Simulation summary

With r²SCAN, we obtain for O_C in Nb4C2PS [P-6m2, no. 187] (under +2.4% of biaxial strain in the (0001) plane, 1 in 8) an electronic density of states near the Fermi level (within about 0.4 eV) of 0.407 states/eV per atom. With r²SCAN, we obtain for neutral Ar_i in CrB-type YbSi (32-atom cell) (remark: doubtful: the average over energy may be far from the value at the Fermi level itself, and can even change the other way) an electronic density of states near the Fermi level (within about 0.4 eV) of 5.380 states/eV per atom. With GGA-PBEsol, we obtain for Cr_Ti (site 2 of 2) in HfTi2VO8 [Cmm2, no. 35] (1 in 4) an electronic density of states near the Fermi level (within about 0.4 eV) of 0.253 states/eV per atom, a degree of spin polarisation around E_F of 57.09 %, a cell spin magnetic moment of 4 μ_B and a maximum local spin moment of 2.193 μ_B. Calculations on FeNiP [P-62m, no. 189] with r²SCAN yield an electronic density of states near the Fermi level (within about 0.4 eV) of 0.601 states/eV per atom, a degree of spin polarisation around E_F of -30.47 % and a maximum local spin moment of 1.975 μ_B. With optB88-vdW, we obtain for Bi_Pb (site 1 of 3) in PbGe [P3m1, no. 156] (1 in 12) an electronic density of states near the Fermi level (within about 0.4 eV) of 0.434 states/eV per atom. With DFT-LDA, we obtain for HfRu [R-3m, no. 166] an electronic density of states near the Fermi level (within about 0.4 eV) of 0.265 states/eV per atom. Calculations on Ti4AlSi4Ge3 [C2, no. 5] with r²SCAN yield an electronic density of states near the Fermi level (within about 0.4 eV) of 0.412 states/eV per atom and a mixing energy relative to TiSiGe and TiAlSi in the Fdd2 structure of -10.52 meV per atom. With GGA-PBEsol, we obtain for a neutral Co-on-Al antisite (next to 6 Al and 4 Co) in HfCo4Al8 [C2/m] (26-atom cell) an electronic density of states near the Fermi level (within about 0.4 eV) of 0.722 states/eV per atom. With r²SCAN, we obtain for neutral V_As in SrCo2As2 [I4/mmm, no. 139] (25-atom cell) an electronic density of states near the Fermi level (within about 0.4 eV) of 0.621 states/eV per atom, a degree of spin polarisation around E_F of 2.48 %, a cell spin magnetic moment of 9.344 μ_B and a maximum local spin moment of 1.454 μ_B. With r²SCAN, we obtain for SiC [C2, no. 5] an electronic density of states near the Fermi level (within about 0.4 eV) of 0.186 states/eV per atom. Calculations on Hf3TiN4 [I4/mmm] with SCAN yield an electronic density of states near the Fermi level (within about 0.4 eV) of 0.363 states/eV per atom. With GGA-PBEsol, we obtain for neutral V_Si (site 2 of 7) in W3MoGeSi7 [Pm, no. 6] (24-atom cell) an electronic density of states near the Fermi level (within about 0.4 eV) of 0.370 states/eV per atom. Calculations on Cu substituting for Ni in PdNiGeSi [Pmm2] (25% Cu) with GGA-PBEsol yield an electronic density of states near the Fermi level (within about 0.4 eV) of 0.352 states/eV per atom. With PW91, we obtain for SrTaO3 [R-3m, no. 166] an electronic density of states near the Fermi level (within about 0.4 eV) of 0.225 states/eV per atom. With GGA-PBE, we obtain for Au5Sn [R32] (remark: doubtful: the k-mesh, or the interpolation on it, may be too coarse) an electronic density of states near the Fermi level (within about 0.4 eV) of 0.254 states/eV per atom. Calculations on a neutral C interstitial in rock-salt TiC [Fm-3m] (32-atom cell) with r²SCAN yield an electronic density of states near the Fermi level (within about 0.4 eV) of 0.163 states/eV per atom. With GGA-PBE, we obtain for B_C (site 1 of 2) in Ti5Al2C3 MAX phase (11.1% B) an electronic density of states near the Fermi level (within about 0.4 eV) of 0.381 states/eV per atom. Calculations on BeGeAs2 [P3m1] with GGA-PBE yield an electronic density of states near the Fermi level (within about 0.4 eV) of 0.060 states/eV per atom. With AM05, we obtain for VW2Si6 [C2/m, no. 12] an electronic density of states near the Fermi level (within about 0.4 eV) of 0.275 states/eV per atom. With GGA-PBEsol, we obtain for Mg2AlB6 [P6/mmm, no. 191] an electronic density of states near the Fermi level (within about 0.4 eV) of 0.158 states/eV per atom. Calculations on BaN2 [C2/c] with DFT-LDA yield an electronic density of states near the Fermi level (within about 0.4 eV) of 0.507 states/eV per atom. With GGA-PBEsol, we obtain for neutral C_i in Ru [Fm-3m, no. 225] (27-atom cell) an electronic density of states near the Fermi level (within about 0.4 eV) of 1.009 states/eV per atom. With GGA-PBEsol, we obtain for Ta_Mo (next to 6 Mo and 2 Ti) in Ti2Mo5 [Fmmm, no. 69] (5% Ta) an electronic density of states near the Fermi level (within about 0.4 eV) of 0.908 states/eV per atom. With RPBE, we obtain for YRe2SiB [Cmcm, no. 63] an electronic density of states near the Fermi level (within about 0.4 eV) of 0.536 states/eV per atom.